Computed values

crystal & experiment & method & bulk modulus [GPa] \\
\hline
dhcp La & bulk modulus = 24.8 GPa & MS2 & 24 \\